Formula, Symmetry, Theory, Remark, Result, measured
Rb2GeF4Br2, I4/mmm, LDA, -, formation energy -2.43 eV atom⁻¹, -
Ca2Pb3Bi2O2, "P-4m2, No. 115", vdW-DF-cx, -, V/N 26.2 A^3/atom, -
As2SSe2, "C2/m, No. 12", GW (G0W0@r²SCAN), -, calculated band gap E_g 1.09 eV, As2SSe2 (amorphous): optical gap = 1.94 eV
RhNiCu, "P3m1, No. 156", r²SCAN, without LO-TO splitting, highest-frequency Γ mode without LO–TO splitting 269 cm⁻¹, -